compound & symmetry & case & theory & remark & result \\
\hline
bixbyite yttrium oxide & - & vacant Y site, charge +1, spin 1, on the Y site with 6 O at a mean 2.28 Å, about C1 symmetry, nucleus: Y with 6 O at 2.17 to 2.40 Å, 2.4 Å from the atom with the most spin & HSE06 hybrid DFT & the state is in doubt & spin density integrated over the atom's Voronoi cell -0.004 electrons; net s-electron spin within the atom's projector augmented-wave sphere -0.001 electrons; integrated p spin density inside the atomic PAW sphere -0.001 electrons; d-orbital spin population in the atom's PAW sphere -0.006 electrons; atomic f spin population ρf (PAW sphere) 0.001 electrons \\
CHCOH/Co(0001) adsorption system & - & - & rev-vdW-DF2 & - & d_min(C–Co), adsorbate C to surface Co 1.99 Å; d_C–H of the adsorbed species 1.10 Å; C-C bond length of the adsorbed species 1.41 Å; d_C–O of the adsorbed species 1.37 Å; d_O–H of the adsorbed species 0.98 Å \\
gallium nitride (GaN) & P63mc, hexagonal & Zr substituting for Ga at an IDB*-type inversion domain boundary on (10-10), q = +1 & HSE06 on r²SCAN geometries & not checked against measurements & ΔE_seg (site adjacent to the fault plane, nearest position, negative = segregation favored) -0.065 eV; segregation energy at the lowest-energy site near the fault (negative = bound) -0.074 eV \\
gas-phase dissociation Ge(dmamp) → Ge + dmamp & - & dmamp: 1-dimethylamino-2-methyl-2-propoxo & r²SCAN-D4//ωB97X-D3(BJ) & not checked against measurements; an atom's spin-orbit lowering may be too small & ΔE_diss(0 K) 4.07 eV \\